When In2NAs (P3m1) is calculated with AM05, the density of states within about 0.2 eV of the Fermi level is 0.182 states/eV per atom and the mean Fermi velocity is 3.998 10⁵ m/s.
When a sheet of 2H-TaS2 (number of layers: 4) is calculated with vdW-DF-cx, the density of states within about 0.2 eV of the Fermi level is 0.759 states/eV per atom.
We ran WC on the (001) NiCu2 surface (Immm) (thickness t = 11.2 Å) (remark: doubtful) and found that its density of states within about 0.2 eV of the Fermi level is 0.662 states/eV per atom.
When a sheet of BiTaSe4 (Cm) (number of layers: 2) is calculated with DFT (LDA), the density of states within about 0.2 eV of the Fermi level is 0.281 states/eV per atom.
We ran DFT (PBE) on the (110) InLiO surface (P4/mmm) (thickness t = 10.4 Å) and found that its density of states within about 0.2 eV of the Fermi level is 0.171 states/eV per atom.
We ran DFT (LDA) on RhCo (P-6m2) and found that its density of states within about 0.2 eV of the Fermi level is 1.478 states/eV per atom, its mean Fermi velocity is 3.023 10⁵ m/s, its spin polarisation near the Fermi level is 13.18 % and its largest spin moment on one atom is 1.694 μB.
We ran DFT (PBEsol) on the (100) LaPd2Ge2 surface (I4/mmm) (thickness t = 8.7 Å) and found that its density of states within about 0.2 eV of the Fermi level is 0.628 states/eV per atom.
We ran DFT (PBE) on Mn2Ru3 (Immm) (remark: not the ground state) and found that its density of states within about 0.2 eV of the Fermi level is 1.151 states/eV per atom, its spin polarisation near the Fermi level is -5.32 % and its largest spin moment on one atom is 1.817 μB.
When the (010) PtPdSi2 surface (Pmc21) (thickness t = 6.0 Å) is calculated with DFT (PBEsol), the density of states within about 0.2 eV of the Fermi level is 0.520 states/eV per atom.
We ran rev-vdW-DF2 on a sheet of CrAsBr (P3m1) (number of layers: 4) (remark: doubtful) and found that its density of states within about 0.2 eV of the Fermi level is 0.302 states/eV per atom and its spin polarisation near the Fermi level is 64.04 %.
When the (11-20) hexagonal MoP surface (thickness t = 6.4 Å) is calculated with RPBE, the density of states within about 0.2 eV of the Fermi level is 0.747 states/eV per atom.
We ran DFT (LDA) on the (110) RuRhAl2 surface (P4/mmm) (thickness t = 6.3 Å) (remark: doubtful) and found that its density of states within about 0.2 eV of the Fermi level is 0.804 states/eV per atom.
We ran DFT (LDA) on the (11-20) surface of TaNbC2 (P-6m2) (6.0 Å film) and found that its density of states within about 0.2 eV of the Fermi level is 0.458 states/eV per atom.
We ran DFT (PBEsol) on the (010) FeNi3B4 surface (Amm2) (thickness t = 5.7 Å) and found that its density of states within about 0.2 eV of the Fermi level is 0.500 states/eV per atom, its spin polarisation near the Fermi level is -2.46 % and its largest spin moment on one atom is 1.427 μB.
When a (001) film of AuNiSn (thickness ≈ 12 Å, In substituted for the outermost Sn) is calculated with r²SCAN+rVV10 (remark: doubtful), the density of states within about 0.2 eV of the Fermi level is 0.661 states/eV per atom.
When the (110) surface of tetragonal WSi2 (I4/mmm) (6.8 Å film) is calculated with DFT (PBEsol), the density of states within about 0.2 eV of the Fermi level is 0.701 states/eV per atom.